At the r2SCAN+rVV10 level, the (111) rock-salt PbTe surface in Fm-3m (top layer half a layer of Pb, then Te, from the bulk band edges) shows an ionization potential (IP) of 4.25 eV. Measurements on PbTe (Fm-3m) find an ionisation energy of 5 eV (sum of gap and electron affinity).
At the r2SCAN+rVV10 level, the (010) CdMg2Te3 surface in Cc (top layer MgCdTe2, then Mg2Te2, from the bulk band edges) shows an ionization potential (IP) of 6.01 eV.
According to HSE, the (110) ReO3-type AlF3 surface (top layer half a layer of F, then AlF, from the bulk band edges) has an ionization potential (IP) of 14.18 eV.
According to r²SCAN, the (10-1) surface of Ca2LaRuO6 in Pc (ending in O over O, O and CaLaRu, from the bulk band edges) has an ionization potential (IP) of 5.13 eV.
At the r²SCAN level, the (101) InIr2Nb2Sb surface in I-42d (top layer half a layer of Ir, then NbSb, from the bulk band edges) shows an ionization potential (IP) of 4.37 eV.
At the HSE level, the (31-42) B3Ba3InO9 surface in R-3 (top layer Ba (out of Ba3B3O3), then O, half a layer of O, half a layer of O, Ba2B3O3 (out of Ba3B3O3) and 3 O, from the bulk band edges) shows an ionization potential (IP) of 6.11 eV.
According to HSE, the (010) Ga2O4Sn surface in Ama2 (top layer 2 Ga, then 3 O, from the bulk band edges) has an ionization potential (IP) of 6.81 eV.
According to HSE, the (010) Nb2S11Tl4 surface in P-1 (top layer S, then Tl, S, S, S, Nb and S, from the bulk band edges) has an ionization potential (IP) of 5.28 eV.
At the r2SCAN+rVV10 level, the (100) Ba2MnS3 surface in Pnma (top layer Ba, then S (out of MnS), Ba, S, Mn (out of MnS) and S, from the bulk band edges) shows an ionization potential (IP) of 2.58 eV.
According to HSE, the (111) AgF6Pd surface in P-1 (top layer 0.5 F (out of AgPdF2), then half a layer of F, half a layer of AgPdF2, half a layer of F, 2 F, AgPdF1.5 (out of AgPdF2) and 2 F, from the bulk band edges) has an ionization potential (IP) of 10.17 eV.
According to HSE, the (10-11) B4O12Sc3Y surface in R32 (top layer O, then O and B, from the bulk band edges) has an ionization potential (IP) of 8.23 eV.
According to r²SCAN, the (001) surface of Sr6Y2Al4O15 in C2 (ending in SrO over Sr, from the bulk band edges) has an ionization potential (IP) of 4.38 eV.
At the r2SCAN+rVV10 level, the (001) AgIn3P2Te2 surface in P-4m2 (top layer half a layer of Ag, then Te, from the bulk band edges) shows an ionization potential (IP) of 4.78 eV.
According to r2SCAN+U, the (001) orthorhombic FeHoO3 surface (top layer O, then 2 O and Ho, from the bulk band edges) (remark: 4f levels left out) has an ionization potential (IP) of 5.48 eV.
According to r²SCAN, the (100) surface of Ge3N4 in I-43d (ending in half a plane of N over 2 Ge, from the bulk band edges) has an ionization potential (IP) of 6.50 eV.
At the r²SCAN level, the (101) BiGa2S4 surface in P4/nnc (top layer half a layer of S, then half a layer of Ga, half a layer of S, S, Ga, S and Bi, from the bulk band edges) shows an ionization potential (IP) of 6.58 eV.
At the r2SCAN+rVV10 level, the (101) AuI surface in P4_2/ncm (top layer half a layer of Au, then I, from the bulk band edges) shows an ionization potential (IP) of 5.39 eV.
According to HSE, the (001) O12P4Sn surface in Pbcn (top layer O (out of 3 O), then O, O, half a layer of P, P, O, 2 O (out of 3 O) and Sn, from the bulk band edges) has an ionization potential (IP) of 12.43 eV.
According to r²SCAN, the (14-50) BaF6Ir surface in R-3 (top layer F (out of BaIrF2), then half a layer of F, half a layer of F, BaIrF (out of BaIrF2) and 2 F, from the bulk band edges) has an ionization potential (IP) of 6.81 eV.
According to HSE, the (010) O5PSnV surface in P-1 (top layer half a layer of O, then V, from the bulk band edges) has an ionization potential (IP) of 5.87 eV.
According to r²SCAN, the (010) Ca2N3Ta surface in Cmc2_1 (top layer N, then Ca2Ta, from the bulk band edges) has an ionization potential (IP) of 3.81 eV.
According to HSE, the (100) ClInTe surface in P2_1/c (top layer TeCl, then In, from the bulk band edges) has an ionization potential (IP) of 6.71 eV.
At the r²SCAN level, the (10-10) Bi2O6Sr surface in P-31m (top layer half a layer of SrO2, then Bi, from the bulk band edges) shows an ionization potential (IP) of 6.83 eV.
At the r2SCAN+rVV10 level, the (110) As2Cd surface in I4_122 (top layer half a layer of Cd, then 2 As, from the bulk band edges) shows an ionization potential (IP) of 4.42 eV.